Computed values

At the DFT-LDA level, Y6AlC2Pb in P4/mmm, tetragonal shows a theoretical density of 5.936 g/cm^3, a ⟨d_NN⟩ of 2.595 Å, an a-axis length of 4.802 Å, a c-axis lattice parameter of 9.606 Å and an average Al-site bond length (12 nearest neighbors) of 3.368 Å.